First-principles data

r2SCAN+rVV10 gives the etch step (*O)3SiF + HCl(g) → (*O)2SiClF + *OH (HCl breaking the Si-O back bond) on α-quartz SiO<sub>2</sub>(10-10) with 7.6 vicinal silanols per nm² (periodic slab with a lateral area of 1.31 nm²) a Δμ<sub>z</sub> per cell (surface with adsorbed products − initial surface, z pointing out of the surface) of -0.11 e Å.